Simulation summary

La3ZnN2 (space group P6_3/mmc, No. 194), wavelength: 633, thickness: 10 | r²SCAN | CIELAB b* -5 | CIELAB chroma 5 | solar absorptivity of a planar surface 58 % | daylight transmittance at a film thickness of 10 nm 54 % | spectral width of the hyperbolic region 0.00 eV | reflectance difference between polarizations at 633 nm 1 points
Ba5Tl3 (space group P6_3/mcm, No. 193), wavelength: 555, thickness: 10 | PBEsol | CIELAB b* 12 | CIELAB chroma 12 | solar absorptivity of a planar surface 42 % | daylight transmittance at a film thickness of 10 nm 40 % | spectral width of the hyperbolic region 0.00 eV | reflectance difference between polarizations at 555 nm 18 points
U2Mo2C3 (space group C2/m, No. 12), wavelength: 633, thickness: 10 | PBEsol | CIELAB b* 4 | CIELAB chroma 4 | solar absorptivity of a planar surface 41 % | daylight transmittance at a film thickness of 10 nm 19 % | spectral width of the hyperbolic region 0.00 eV | reflectance difference between polarizations at 633 nm 12 points
Pd5Te4 (space group Pmm2), wavelength: 633, thickness: 10 | r²SCAN | CIELAB b* 13 | CIELAB chroma 14 | solar absorptivity of a planar surface 41 % | daylight transmittance at a film thickness of 10 nm 44 % | spectral width of the hyperbolic region 0.00 eV | reflectance difference between polarizations at 633 nm 4 points
Y2RhAg (space group Fm-3m, No. 225), wavelength: 633, thickness: 10 | PBEsol | CIELAB b* 1 | CIELAB chroma 6 | solar absorptivity of a planar surface 42 % | daylight transmittance at a film thickness of 10 nm 34 % | spectral width of the hyperbolic region 0.00 eV | reflectance difference between polarizations at 633 nm 0 points
Rh2Ir (space group P63/mmc), wavelength: 633, thickness: 10 | PBEsol | CIELAB b* 4 | CIELAB chroma 4 | solar absorptivity of a planar surface 19 % | daylight transmittance at a film thickness of 10 nm 10 % | spectral width of the hyperbolic region 0.00 eV | reflectance difference between polarizations at 633 nm 6 points
Ba5Sr2La6Mg16Au18Te13 (space group P4/mmm), wavelength: 633, thickness: 10 | r²SCAN | CIELAB b* 24 | CIELAB chroma 24 | solar absorptivity of a planar surface 38 % | daylight transmittance at a film thickness of 10 nm 56 % | spectral width of the hyperbolic region 0.00 eV | reflectance difference between polarizations at 633 nm 4 points
Ir2Si3 (space group P6_3/mmc, No. 194), wavelength: 633, thickness: 10 | r²SCAN | CIELAB b* 3 | CIELAB chroma 4 | solar absorptivity of a planar surface 43 % | daylight transmittance at a film thickness of 10 nm 33 % | spectral width of the hyperbolic region 0.00 eV | reflectance difference between polarizations at 633 nm 10 points